Compound  Space group  Case  Functional  Largest local magnetic moment (spin contribution) [μB]
CaMnCl6  #5  -  rVV10  2.791
cubic Yb$_{4}$Rh$_{7}$As$_{6}$ (ytterbium rhodium arsenide)  Im-3m  neutral As vacancy defect ($\mathrm{Vac_{As}}$), supercell of 34 atoms  DFT-PBEsol  0.221
rhombohedral Ba$_{2}$SrReO$_{6}$ (barium strontium rhenium oxide)  R-3  -  r²SCAN+rVV10  0.525
LiVSi$_{2}$O$_{6}$ clinopyroxene  C2/c  -  HISS  1.656